- Si(111) terminated by one H atom per outermost Si atom, reaction Si-H* + HfCl4 → Si-HfCl3* + HCl (ligand exchange on a hydrogen-ended surface), cell cross-section 1.15 nm² parallel to the surface: transition-state theory on ωB97M-V//r2SCAN+rVV10 (remark: not checked against measurements) base-10 logarithm of the per-site rate (s⁻¹, per free site) of barrier crossing from the gas at 1 Torr and 100 °C -22.8, base-10 logarithm of the per-site rate (s⁻¹, per free site) of barrier crossing from the gas at 1 Torr and 200 °C -17.7, base-10 logarithm of the per-site rate (s⁻¹, per free site) of barrier crossing from the gas at 1 Torr and 300 °C -14.3, base-10 logarithm of the per-site rate (s⁻¹, per free site) of barrier crossing from the gas at 1 Torr and 400 °C -11.9, log10 of the rate constant in s⁻¹ from the adsorbed state at 100 °C -16.6, log10 of the rate constant in s⁻¹ from the adsorbed state at 200 °C -10.4
- α-quartz SiO2(0001) at a coverage of 9.7 F nm⁻², etch step (*O)2SiF2 + CF4(g) → (*O)SiF3 + *OCF3 (CF4 breaking the Si-O back bond), computational cell spanning 1.44 nm² in the surface plane: transition-state theory on HSE06-D3(BJ)//r2SCAN+rVV10 with a ωB97M-V cluster correction (remark: r2SCAN+rVV10 missed its lab check on barriers) log10 reaction rate (s⁻¹ per free site, from gas, 1 Torr, 25 °C) -66.6, log10 reaction rate (s⁻¹ per free site, from gas, 1 Torr, 250 °C) -37.6, log10 reaction rate (s⁻¹ per free site, from gas, 1 Torr, 600 °C) -21.9, log10 of the rate constant in s⁻¹ for reaction from the adsorbed state at 25 °C -58.4
- otherwise H-covered Si(001)-2×1 with rebonded SB steps, reaction SiH3CH3(g) → SiH2CH3* + H* (dissociative adsorption) at two neighbouring rebonded atoms at a step's foot (bare Ge and bare Ge), 4.73 nm² cell: transition-state theory on HSE06-D3(BJ)//r2SCAN+rVV10 (remark: r2SCAN+rVV10 missed its lab check on barriers) base-10 logarithm of the per-site rate (s⁻¹, per free site) of barrier crossing from the gas at 1 Torr and 400 °C 4.4, base-10 logarithm of the per-site rate (s⁻¹, per free site) of barrier crossing from the gas at 1 Torr and 600 °C 3.9, base-10 logarithm of the per-site rate (s⁻¹, per free site) of barrier crossing from the gas at 1 Torr and 800 °C 3.7, base-10 logarithm of the per-site rate (s⁻¹, per free site) of barrier crossing from the gas at 1 Torr and 1000 °C 3.5, log10 of the rate constant in s⁻¹ from the adsorbed state at 400 °C 10.6, log10 of the rate constant in s⁻¹ from the adsorbed state at 600 °C 11.0
- hydrogen-covered Si0.75Ge0.25 (001) surface with 2×1 periodicity, apart from the reaction site, with in-plane lattice constrained to silicon (ε = −1.0%), reaction Si2H6(g) → SiH3* + SiH3* (dissociative adsorption) at the two atoms of one dimer (bare Si and bare Si), cell cross-section 2.36 nm² parallel to the surface: transition-state theory on ωB97M-V//r2SCAN+rVV10 (remark: r2SCAN+rVV10 missed its lab check on barriers; one random arrangement of the alloy) base-10 logarithm of the per-site rate (s⁻¹, per free site) of barrier crossing from the gas at 1 Torr and 400 °C 0.4, base-10 logarithm of the per-site rate (s⁻¹, per free site) of barrier crossing from the gas at 1 Torr and 600 °C 0.8, base-10 logarithm of the per-site rate (s⁻¹, per free site) of barrier crossing from the gas at 1 Torr and 800 °C 1.1, base-10 logarithm of the per-site rate (s⁻¹, per free site) of barrier crossing from the gas at 1 Torr and 1000 °C 1.4, log10 of the rate constant in s⁻¹ from the adsorbed state at 400 °C 7.4, log10 of the rate constant in s⁻¹ from the adsorbed state at 600 °C 8.6
- clean Ge(001)-(2×1) under −1.5% biaxial strain, reaction Si2H6(g) → SiH3* + SiH3* (dissociative adsorption; the two halves go to the two atoms of one dimer) at whichever two nearby dimer atoms give the lowest path (bare Ge and bare Ge), cell cross-section 2.48 nm² parallel to the surface: transition-state theory on RPBE//r2SCAN+rVV10 (remark: r2SCAN+rVV10 missed its lab check on barriers) base-10 logarithm of the per-site rate (s⁻¹, per free site) of barrier crossing from the gas at 1 Torr and 300 °C -8.5, base-10 logarithm of the per-site rate (s⁻¹, per free site) of barrier crossing from the gas at 1 Torr and 400 °C -7.0, base-10 logarithm of the per-site rate (s⁻¹, per free site) of barrier crossing from the gas at 1 Torr and 500 °C -5.8
- β-Si3N4(0001) with 6.0 OH and 6.0 NH per nm², etch step (*N)2(*NH)Si(OH) + H2O(g) → (*N)2Si(OH)2···*NH2 (H2O adding across the Si-N back bond (to *NH)), 1.50 nm² cell: transition-state theory on HSE06-D3(BJ)//r2SCAN+rVV10 with a CCSD(T) cluster correction (remark: r2SCAN+rVV10 missed its lab check on barriers; the surface is metastable, as it has a lower form) log10 reaction rate (s⁻¹ per free site, from gas, 1 Torr, 25 °C) -26.0, log10 reaction rate (s⁻¹ per free site, from gas, 1 Torr, 250 °C) -14.0, log10 reaction rate (s⁻¹ per free site, from gas, 1 Torr, 600 °C) -7.5, log10 of the rate constant in s⁻¹ for reaction from the adsorbed state at 25 °C -23.5, log10 of the rate constant in s⁻¹ for reaction from the adsorbed state at 250 °C -8.1, log10 of the rate constant in s⁻¹ for reaction from the adsorbed state at 600 °C 0.1
- otherwise H-covered 4H-SiC(0001) with bilayer steps, reaction SiH2(g) + CH3* → CH2(SiH3)* (insertion in a surface bond) at a surface C atom at a step's edge, a neighbouring C bears H, 2.62 nm² cell: transition-state theory on ωB97M-V//r2SCAN+rVV10 (remark: not checked against measurements; a structure isn't fully relaxed) base-10 logarithm of the per-site rate (s⁻¹, per free site) of barrier crossing from the gas at 1 Torr and 1100 °C -0.4, base-10 logarithm of the per-site rate (s⁻¹, per free site) of barrier crossing from the gas at 1 Torr and 1350 °C 0.2, base-10 logarithm of the per-site rate (s⁻¹, per free site) of barrier crossing from the gas at 1 Torr and 1600 °C 0.6